* rhombohedral LaCu$_3$S$_3$ (space group R$\bar{3}$, no. 148), Se$_{S}$, substituted fraction x = 1/12: r2SCAN substitutional energy 0.36 eV
* hexagonal LaNi$_2$In (space group P6$_3$/mmc, no. 194), Y$_{La}$, substituted fraction x = 1/8: r2SCAN+SOC (remark: doubtful: it includes the strain energy of another functional's geometry) substitutional energy 0.00 eV
* tetragonal FeNiGa$_2$ (space group P4/mmm, no. 123), Ru$_{Fe}$, substituted fraction x = 1/8: PBEsol (remark: doubtful: the cells may be in different spin or electronic states, so their differences needn't come from the stated change) substitutional energy -0.53 eV
* trigonal Pt$_2$NiCu$_9$ (space group P$\bar{3}$m1, no. 164), Fe$_{Pt}$, substituted fraction x = 1/6: HSE06 substitutional energy 0.88 eV